Calculated properties

| compound | space group | case | method | remark | result |
|---|---|---|---|---|---|
| zirconium silicate (ZrSiO4) | I41/amd, tetragonal | complex of a La atom occupying a Zr lattice site and an O vacancy defect (LaZr–VO), charge 0, spin 1/2, about Cs symmetry, nucleus: La with 7 O at 2.31 to 2.45 Å, part of the defect, 3.62 Å from the atom with the most spin | DD-PBE0 on HSE06 geometries | this charge is never the stable one; the isotropic part lacks core polarization | isotropic part of the ¹³⁹La hyperfine tensor 104 MHz; b(¹³⁹La) (A∥ = a_iso + 2b) 26.0 MHz |
| IGZO (InGaZnO4) | P2/m, monoclinic | complex of a Li atom occupying a Zn lattice site and a Li atom occupying a Zn lattice site (LiZn–LiZn), Ga and Zn ordered in rows, charge -1, spin 1/2, about Cs symmetry, nucleus: Li with 4 O at 1.95 to 2.01 Å, part of the defect, 2.01 Å from the atom with the most spin, mean of 2 alike | PBEsol on HSE06 geometries | - | isotropic HFCC of ⁷Li -2.53 MHz; lithium-7 axial hyperfine parameter (A∥ − a_iso)/2 2.01 MHz; nuclear quadrupole coupling constant of lithium-7 -0.06 MHz; Voronoi atomic spin population ρ -0.004 electrons |
| V_Si with 2 H atoms added, near the interface of Si2N2O on Si(001) | - | 3.5 Å from interface 1 on the Si side | DFT-HSE06 | one site in one model; a broken-symmetry spin state; this method missed its lab check | isotropic 29Si hyperfine parameter at the most spin-polarized atom in charge state +1 -250.6 MHz |
| reaction AlH3(N(CH3)3)* → AlH3* + N(CH3)3* on Al-terminated RuAl(100) precovered with 7.4 CO per nm² | - | 1.07 nm² of surface per periodic cell | rev-vdW-DF2 | this method missed its lab check on clean surfaces' barriers; only an estimate, as no saddle converged | reaction barrier measured from the adsorbed reactant 1.31 eV; apparent activation barrier, referenced to the gas-phase reactant -1.15 eV; change in transition-state energy from the clean surface, with both energies relative to the gas 0.20 eV |
| amorphous In-Zn-O with In:Zn = 1:5 | - | O atom (bonded to 2 In and 2 Zn; 2.83 Å from the defect) at interstitial H (charge +1; as a hydroxyl; nearest metals Zn at 2.4 Å, Zn at 2.5 Å, Zn at 2.5 Å, Zn at 2.6 Å and Zn at 2.6 Å) | DFT-r2SCAN | such values missed their lab check; a learned potential made the glass; includes a lasting rearrangement of the glass | C_Q(¹⁷O) 3.76 MHz; EFG asymmetry parameter η 0.12 |
| SiO2(101) (α-cristobalite, 4.9 single silanols/nm²) | - | loss peak (mostly the O-H stretch of OH bonded to Si) in the infrared difference spectrum (after less before, reacting groups only, field normal to the surface, 20 cm-1 line width) of the step O-SiMe3* + SiCl4 → O-SiCl3* + SiMe3Cl (earlier: SiMe3(NMe2) binds at O-H and loses NMe2 as HNMe2), cell covering 1.6 square nanometres | r2SCAN+rVV10 | not checked against measurements; the product may have lower forms | magnitude of the negative IR difference peak per cell, as the intensity of one line of equal height 30 km/mol |
| sapphire (alumina) | - | complex of a C atom occupying an O lattice site and a Ga atom occupying an Al lattice site (CO–GaAl), charge +1, spin 1/2, about C1 symmetry, nucleus: Al with 6 O at 1.81 to 2.00 Å, 2.93 Å from the atom with the most spin | PBEsol on HSE06 geometries | this charge is never the stable one | quadrupole coupling constant CQ(²⁷Al) 5.80 MHz; Voronoi atomic spin population ρ 0.007 electrons |
| 2H-WS2 (P63/mmc) with Sb on 6.25% of the S sites (2.3×10²¹ cm⁻³) | - | bulk layered crystal, periodic array of neutral dopants, at the undoped r2SCAN+rVV10 lattice, no spin-orbit coupling | LAK on r2SCAN+rVV10 geometries | not checked against measurements; its carriers are neither clearly free nor bound | VBM energy of the doped crystal relative to the pristine VBM, after alignment at the host cores 0.194 eV; spectral weight retained by the valence band edge 92 %; Sb character of the VBM 5.1 %; exchange splitting of the valence band maximum (minority minus majority spin) 0.061 eV; EC(doped) − EC(undoped) with the host cores aligned 0.017 eV; unfolded spectral weight of the conduction band minimum 91 % |
| pristine monoclinic HfO2(001) | - | O atom (bonded to 2 O) of intact adsorbed O3, coverage 0.95 × 10¹⁴ cm⁻² | r2SCAN+rVV10 | the surface is metastable, as it has a lower form; at best metastable, as a reacted form is lower; a bond of the surface opens | smallest bonded O–O distance 1.32 angstrom; O-O bond length (max) 1.51 angstrom; Δz above the uppermost heavy atom of the adsorbate-free surface 1.4 angstrom |
| reaction SiH3N(CH3)2* → SiH2N(CH3)2* + H* on Ni/Si-terminated NiSi(111) precovered with 1.9 (Cp) per nm² | - | 1.54 nm² of surface per periodic cell | RPBE//rev-vdW-DF2 | the saddle has no imaginary mode on a rigid slab; any barrier to entering the layer is left out; the saddle is mainly another motion than the bond's breaking | apparent activation barrier, referenced to the gas-phase reactant 0.64 eV |
| interstitial Li near the interface of amorphous Al2O3 on amorphous InGa3Zn2O8 | - | 0.6 Å into the amorphous Al2O3 from interface 2, bonded to 1 Al + 5 O at charge +1 | DFT-HSE06 | one site in one model; shallow levels aren't counted | stable charge q between the valence and conduction band edges of a-InGa3Zn2O8 1 e |
| amorphous Si2N2O with 1.7 NH2, 3.4 OH and 3.4 NH per nm², after adsorbing 3.4 HF per nm² | - | simulation cell with a 1.18 nm² cross-section parallel to the surface | r2SCAN+rVV10 | a rebuilt layer, which a real surface needn't reach; from a provisional projection; one patch of a glass that a learned potential made; the starting surface has a lower form | mean ICOHP per F-Si bond, added F with 1 Si neighbors -8.65 eV; ICOBI-derived mean bond order of F–Si bonds formed by added F having 1 Si in the first coordination shell 0.64 |
| 4H-SiC | P63mc | Mg on Si's site next to interstitial F, 4H polytype, charge 0, spin 1/2, on the quasi-cubic site of Si, about Cs symmetry, nucleus: Si with 4 C at 1.86 to 1.93 Å and 1 Mg at 2.64 Å, 1.86 Å from the atom with the most spin | PBEsol on HSE06 geometries | - | Voronoi atomic spin population ρ 0.015 electrons |
| Ga7AlAs8 | F-43m | W on Al's site, an ordered alloy, in the growth that favours it most, with chemical potentials relative to the elements of 0 eV for W and -1.09 eV for Al | r2SCAN with HSE06 band edges | not checked against measurements | defect formation energy of the +3 charge state for EF at the valence band edge 2.50 eV; defect formation energy of the +1 charge state for EF at the valence band edge 1.88 eV; defect formation energy of the 0 charge state for EF at the valence band edge 2.82 eV; defect formation energy of the -1 charge state for EF at the valence band edge 4.12 eV; E_form (EF at midgap) 2.62 eV |
| hydrogenated amorphous silicon carbide (SiC:H) with 42% H (modelled as Si40C44H60) | - | reaction Si-Si + HBr → Si-Br + H-Si of one molecule with one Si-Si bond, at one 2.31 Å bond picked as typical, with the attacked Si bonded to 1 H, 2 C and 1 Si, and the leaving Si to 2 C and 2 Si at angles of 103°, 113° and 114° to the bond | r2SCAN+rVV10 | not checked against measurements; the glass is a bond-switching model | relative energy ΔE of the reactant complex (free gas + empty glass = 0) 0.38 eV |
| a-Al2O3/a-InGaZn4O7 stack | - | O atom (bonded to 1 Ga at 1.84 Å, 2 Zn at 1.95 to 2.05 Å and 1 In at 2.21 Å; 3.0 Å from the defect's centre; 4.1 Å into the amorphous InGaZn4O7 from the interface) at C on O's site with added H (charge 0; spin moment 1 μB; 1.4 Å into the amorphous InGaZn4O7 from the interface) in a stack | PBEsol ΔSCF on HSE06 geometries | atoms' shifts narrowly missed their lab check; one small model of the interface; the mean of any spin-split line; includes a wider rearrangement of the stack; atoms move off their sites | ΔBE (O 1s, same atom, with defect minus without) 0.63 eV |